r2SCAN with a full core hole predicts that the O atom (of those within 4 Å) whose 1s level changes most at an O vacancy (charge 0) in amorphous indium zinc oxide with an atomic In:Zn ratio of 5:1 (remark: such values missed their lab check; a learned potential made the glass; most sites may ionize in a larger cell; some sites aren't minima in HSE06; some sites include a lasting rearrangement of the glass) has an O K-edge XAS centroid (528–548 eV, 1 eV broadening, calibrated to the measured ZnO peak), averaged over the 3 sites bonded to 2 In and 2 Zn of 538.50 eV, a 4-site mean of the normalised first moment M_1/M_0 of the O K-edge XAS for absorbers bonded to 3 In (528–548 eV integration window, 1 eV broadening, calibrated against the measured ZnO peak) of 538.36 eV, an O K-edge XAS centroid (528–548 eV, 1 eV broadening, calibrated to the measured ZnO peak), averaged over the 8 sites bonded to 3 In and 1 Zn of 538.23 eV, a 4-site mean of the normalised first moment M_1/M_0 of the O K-edge XAS for absorbers bonded to 4 In (528–548 eV integration window, 1 eV broadening, calibrated against the measured ZnO peak) of 538.08 eV, a mean shift of the O K-edge absorption onset relative to the same atom in the defect-free structure (21 sites) of -0.24 eV and an edge-onset shift ΔE in the O K-edge absorption spectrum versus the same atom in the defect-free host, lowest of 21 sites of -0.53 eV.
LAK with a full core hole on r2SCAN geometries gives the O atom (of those within 4 Å) whose 1s level changes most at an O vacancy (charge 0) in amorphous In-Ga-Zn oxide (In:Ga:Zn = 2:1:2) (remark: such values missed their lab check; a learned potential made the glass; some sites may ionize in a larger cell; some sites include a lasting rearrangement of the glass) an O K-edge NEXAFS centroid position (528 to 548 eV, broadened by 1 eV, energy axis calibrated on the experimental ZnO peak, mean of the 5 absorbing sites with a first coordination shell of 2 In, 1 Ga and 1 Zn) of 538.31 eV, an O K-edge XAS centroid (528–548 eV, 1 eV broadening, calibrated to the measured ZnO peak), averaged over the 3 sites bonded to 1 In and 2 Ga of 538.72 eV, a mean shift of the O K-edge absorption onset relative to the same atom in the defect-free structure (27 sites) of -0.26 eV and an edge-onset shift ΔE in the O K-edge absorption spectrum versus the same atom in the defect-free host, lowest of 27 sites of -1.32 eV.